DFT results

We ran DFT-LDA on a sheet of Bi3Se4 (R-3m) (1 layer) and found that its work function Φ is 4.71 eV.
When hexagonal Bi2Tl (11-20) (P6/mmm) (thickness t = 11.5 Å) is calculated with DFT (PBE), the work function Φ is 3.76 eV.
We ran DFT (PBE) on the (110) surface of rock-salt MnO (Fm-3m) (6.3 Å film) (remark: not the ground state) and found that its work function Φ is 3.44 eV.
When orthorhombic RuP (100) (Pnma) (thickness t = 11.0 Å) is calculated with DFT (r2SCAN), the work function Φ is 4.99 eV.
When bcc Fe (001) (Im-3m) (thickness t = 8.4 Å) is calculated with optB88-vdW, the work function Φ is 4.28 eV. When the (001) surface of Fe (Im-3m) is measured, the work function is 4.4 eV ((001) face, approximate value).
We ran DFT (PBEsol) on monoclinic Co2GeSi (100) (P2_1) (thickness t = 8.9 Å) and found that its work function Φ is 4.59 eV.
We ran DFT (PBEsol) on rhombohedral In2PSb (11-20) (R-3m) (thickness t = 7.9 Å) and found that its work function Φ is 4.55 eV.
When hexagonal close-packed Os (10-11) (thickness t = 12.5 Å) is calculated with DFT (r2SCAN), the work function Φ is 5.30 eV. Measurements on Os (P63/mmc) find a work function of 5.9 eV.
When tetragonal ZnMnS2 (110) (P4/mmm) (thickness t = 7.3 Å) is calculated with DFT-LDA, the work function Φ is 4.48 eV.
When tetragonal Mo2W (110) (I4/mmm) (thickness t = 11.1 Å) is calculated with DFT (r2SCAN), the work function Φ is 4.57 eV.
When a sheet of ZrSeTe (P3m1) (2 layers) is calculated with optB86b-vdW (remark: doubtful), the work function Φ is 5.05 eV.
When a slab model of the (110) surface of AlRu (t ≈ 11 Å, outermost Al atoms replaced with Ge) is calculated with DFT (PBE), the work function Φ is 4.66 eV.
When B2 AlFe (110) (thickness t = 6.0 Å) is calculated with DFT (PBEsol), the work function Φ is 4.84 eV.
When orthorhombic Cu2Ni (001) (Immm) (thickness t = 11.2 Å) is calculated with WC, the work function Φ is 4.48 eV.
When a neutral S vacancy (next to 3 Cu) in a sheet of CuAl2S4 (28-atom cell) is calculated with PBE+D3 (remark: doubtful), the work function Φ is 6.24 eV.
When orthorhombic NbTa2Ge6 (001) (C222) (thickness t = 13.6 Å) is calculated with DFT (PBE), the work function Φ is 4.38 eV.
When hexagonal Nb3CN2 (11-20) (P-6m2) (thickness t = 9.0 Å) is calculated with DFT (PBE), the work function Φ is 4.03 eV.
We ran DFT (PBEsol) on monoclinic VSrN2 (010) (P2_1/c) (thickness t = 3.7 Å) and found that its work function Φ is 1.68 eV.
When the (111) surface of Au (Fm-3m) (7.1 Å film) is calculated with DFT (PBEsol), the work function Φ is 5.30 eV. Experimentally, it has a work function of 5.31 eV (fcc, (111) face).
We ran RPBE on hexagonal NbTaC2 (11-20) (P-6m2) (thickness t = 4.5 Å) and found that its work function Φ is 3.37 eV.
We ran DFT (PBEsol) on the (110) surface of ThSi2-type BaGe2 (I41/amd) (8.3 Å film) and found that its work function Φ is 3.18 eV.
We ran DFT (PBEsol) on cubic Al12Ta (001) (Im-3) (thickness t = 3.8 Å) and found that its work function Φ is 4.29 eV.
When tetragonal VHfSi (100) (P4/nmm) (thickness t = 5.4 Å) is calculated with DFT (PBEsol), the work function Φ is 4.18 eV.
When a slab model of the (010) surface of TiSi (t ≈ 7 Å, outermost Si atoms replaced with Al) is calculated with HSE03 (remark: doubtful: this k-mesh is coarse for a metal), the work function Φ is 4.28 eV.
When orthorhombic SnNiCu2 (001) (Cmcm) (thickness t = 4.3 Å) is calculated with DFT (r2SCAN), the work function Φ is 4.51 eV.
We ran DFT (PBE) on an ultrathin sheet of NbScSe2Te2 and found that its work function Φ is 5.08 eV.
When B2 CuPd (110) (Pm-3m) (thickness t = 12.8 Å) is calculated with DFT-LDA, the work function Φ is 5.41 eV.
When hexagonal Ga3ScC3 (11-20) (P-6m2) (thickness t = 5.1 Å) is calculated with r2SCAN+D3(BJ), the work function Φ is 3.88 eV.
When the (100) surface of TaV (Cmmm) (6.4 Å film) is calculated with DFT (PBE), the work function Φ is 3.79 eV.
We ran DFT (PBEsol) on Mg incorporated on the Co sublattice (Mg_Co) in a sheet of CoNbTe2 (1-in-8 replacement) (remark: doubtful) and found that its work function Φ is 4.46 eV.
We ran PBE+D3(BJ) on a sheet of Al2SbAs (P4mm) (4 layers) (remark: doubtful) and found that its work function Φ is 4.29 eV.
When the (001) surface of Ni3Sn4 (C2/m) (15.0 Å film) is calculated with DFT (PBE), the work function Φ is 4.40 eV.